vitreous InGaZnO4, reaction In-O + H2 → In-H + H-O of one molecule with one In-O bond, at a representative 2.26 Å In–O bond, with the attacked In coordinated by 6 O, and the leaving O by 2 Zn and 2 In at 90°, 99° and 132° to that bond by r²SCAN+rVV10 (remark: a learned potential made the glass) → ZPE correction to the energy of the unreacted molecule next to the bond (relative to the free gas and bare glass) 0.16 eV
single H substituting for one O in amorphous In–Al oxide of composition In:Al = 2:1, site mean by HISS + transition-state theory with r²SCAN prefactors (remark: a learned potential made the glass; not checked against measurements) → log10(k/s⁻¹) for the lowest-barrier M–H → hydroxyl conversion at 100 °C, q = +1 -3.2, log10(k/s⁻¹) for the lowest-barrier M–H → hydroxyl conversion at 250 °C, q = +1 1.5, log10(k/s⁻¹) for the lowest-barrier M–H → hydroxyl conversion at 400 °C, q = +1 4.2
α-cristobalite SiO2(101) surface with 4.9 single silanols/nm², etch step (*O)SiCl3 + HF(g) → *OH + SiCl3F(g) (HF breaking the last Si-O back bond; once the site has reacted with 2 HCl), simulation box with 1.63 nm² in-plane area by transition-state theory on HSE06-D3(BJ)//r²SCAN+rVV10 with a ωB97M-V cluster correction (remark: r2SCAN+rVV10 missed its lab check on barriers) → log₁₀[r(1 Torr, 25 °C)/s⁻¹] for reaction from the gas phase (r per free site) -15.9, log₁₀[r(1 Torr, 250 °C)/s⁻¹] for reaction from the gas phase (r per free site) -8.2, log₁₀[r(1 Torr, 600 °C)/s⁻¹] for reaction from the gas phase (r per free site) -4.0, log10 of the forward rate constant (s⁻¹) at 25 °C, starting from the adsorbed reactant -14.9, log10 of the forward rate constant (s⁻¹) at 250 °C, starting from the adsorbed reactant -3.0, log10 of the forward rate constant (s⁻¹) at 600 °C, starting from the adsorbed reactant 3.4
indium grain-boundary diffusion along the CSL Σ5 (310)[001] symmetric tilt boundary in face-centred cubic rhodium by RPBE (remark: the same calculation in r2SCAN missed its lab check; may depend on the cell's width) → Em(In_i) along [001], interstitial or interstitialcy 0.98 eV, Em(In_i) along [1-30], interstitial or interstitialcy 1.22 eV